Computed values

| crystal | space group | system | theory | distance between Bi and its nearest neighbor F in the +3 charge state [Å] | Bi dopant offset from the lattice site at q = +3 [Å] | distance between Bi and its nearest neighbor F in the +2 charge state [Å] | Bi dopant offset from the lattice site at q = +2 [Å] | distance between Bi and its nearest neighbor F in the +1 charge state [Å] | Bi dopant offset from the lattice site at q = +1 [Å] |
|---|---|---|---|---|---|---|---|---|---|
| rutile magnesium fluoride | P4$_{2}$/mnm, no. 136 | point defect Bi$_{\mathrm{Mg}}$ | HSE06 hybrid DFT | 1.98 | 0.00 | 2.10 | 0.03 | 2.18 | 0.16 |